{"formula": "orthorhombic AlScTe3", "sg": "Cmc21", "xc": "evGW0@r²SCAN", "calculated smallest direct gap [eV]": 2.026}